{"formula": "the reaction Al(C2H5)2(EtCp)* → Al(C2H5)2* + (EtCp)* on Al/Ir-terminated IrAl(110)", "xc": "harmonic transition-state theory on r²SCAN+rVV10//rev-vdW-DF2", "remark": "the same calculation in rev-vdW-DF2 missed its lab check on barriers", "log₁₀ of the forward rate constant k_f (s⁻¹) at 200 °C": 4.7, "log₁₀ of the forward rate constant k_f (s⁻¹) at 300 °C": 6.2, "log₁₀ of the forward rate constant k_f (s⁻¹) at 400 °C": 7.3, "log10 of the reverse rate coefficient in s⁻¹ per surface site at 300 °C, for unit coverages of the reacting species": 6.8, "log10 of the reactive sticking probability at 300 °C": 0.0}
{"formula": "transfer of one CH₃CH(CH₂)CH₃ ligand from adsorbed Rh(CH₃CH(CH₂)CH₃)(PF₃)₂ onto the Al/Rh-terminated RhAl(110) surface to leave adsorbed Rh(PF₃)₂", "xc": "harmonic transition-state theory on r²SCAN+rVV10//rev-vdW-DF2", "remark": "the same calculation in rev-vdW-DF2 missed its lab check on barriers", "log₁₀ of the forward rate constant k_f (s⁻¹) at 200 °C": 9.1, "log₁₀ of the forward rate constant k_f (s⁻¹) at 300 °C": 9.8, "log₁₀ of the forward rate constant k_f (s⁻¹) at 400 °C": 10.2, "log10 of the reverse rate coefficient in s⁻¹ per surface site at 300 °C, for unit coverages of the reacting species": 5.3}
{"formula": "loss of one H atom from adsorbed CH₂CO to the Pt(111) surface, leaving CHCO* and H*", "xc": "harmonic transition-state theory on optB88-vdW//rev-vdW-DF2", "remark": "the same calculation in rev-vdW-DF2 missed its lab check on barriers", "log₁₀ of the forward rate constant k_f (s⁻¹) at 200 °C": 5.2, "log₁₀ of the forward rate constant k_f (s⁻¹) at 300 °C": 6.5, "log₁₀ of the forward rate constant k_f (s⁻¹) at 400 °C": 7.5, "log10 of the reverse rate coefficient in s⁻¹ per surface site at 300 °C, for unit coverages of the reacting species": 6.1, "log10 of the reactive sticking probability at 300 °C": 0.0}
{"formula": "H elimination from cyclo[C(CH)CCHCHCH]* to give cyclo[C(CH)CCCHCH]* + H* on the Si-terminated (011) face of IrSi (b < a < c)", "xc": "harmonic transition-state theory on optB88-vdW//rev-vdW-DF2", "remark": "the same calculation in rev-vdW-DF2 missed its lab check on barriers", "log₁₀ of the forward rate constant k_f (s⁻¹) at 200 °C": 1.9, "log₁₀ of the forward rate constant k_f (s⁻¹) at 300 °C": 3.8, "log₁₀ of the forward rate constant k_f (s⁻¹) at 400 °C": 5.2, "log10 of the reverse rate coefficient in s⁻¹ per surface site at 300 °C, for unit coverages of the reacting species": 4.5}
{"formula": "nitrogen loss from adsorbed HCN (HCN* → CH* + N*) on the Si/Ti-terminated C54-TiSi₂(131) slab with bulk axes a < b < c", "xc": "harmonic transition-state theory on optB88-vdW//rev-vdW-DF2", "remark": "the same calculation in rev-vdW-DF2 missed its lab check on barriers; the surface itself rearranges", "log₁₀ of the forward rate constant k_f (s⁻¹) at 200 °C": 6.0, "log₁₀ of the forward rate constant k_f (s⁻¹) at 300 °C": 7.2, "log₁₀ of the forward rate constant k_f (s⁻¹) at 400 °C": 8.1}
{"formula": "loss of one H atom from adsorbed Ir(C₂H₅)F₅ to the Ir(111) surface, leaving Ir(C₂H₄)F₅* and H*", "xc": "harmonic transition-state theory on r²SCAN+rVV10//rev-vdW-DF2", "remark": "the same calculation in rev-vdW-DF2 missed its lab check on barriers; further bonds break past the saddle", "log₁₀ of the forward rate constant k_f (s⁻¹) at 200 °C": 4.8, "log₁₀ of the forward rate constant k_f (s⁻¹) at 300 °C": 6.1, "log₁₀ of the forward rate constant k_f (s⁻¹) at 400 °C": 7.0, "log10 of the reverse rate coefficient in s⁻¹ per surface site at 300 °C, for unit coverages of the reacting species": 2.5}
{"formula": "MoO(OH)Cl₂* → MoOCl₂* + OH* on Mo(111)", "xc": "harmonic transition-state theory on RPBE//rev-vdW-DF2", "log₁₀ of the forward rate constant k_f (s⁻¹) at 200 °C": 10.3, "log₁₀ of the forward rate constant k_f (s⁻¹) at 300 °C": 10.8, "log₁₀ of the forward rate constant k_f (s⁻¹) at 400 °C": 11.3, "log10 of the reverse rate coefficient in s⁻¹ per surface site at 300 °C, for unit coverages of the reacting species": 7.0}
{"formula": "CH₃C(CH₂)NCHC_ads → CH₂C(CH₂)NCHC_ads + H_ads on silicon-terminated NiSi₂(111)", "xc": "harmonic transition-state theory on rev-vdW-DF2", "remark": "this method missed its lab check on barriers", "log₁₀ of the forward rate constant k_f (s⁻¹) at 200 °C": 6.4, "log₁₀ of the forward rate constant k_f (s⁻¹) at 300 °C": 7.4, "log₁₀ of the forward rate constant k_f (s⁻¹) at 400 °C": 8.1, "log10 of the reverse rate coefficient in s⁻¹ per surface site at 300 °C, for unit coverages of the reacting species": 5.1}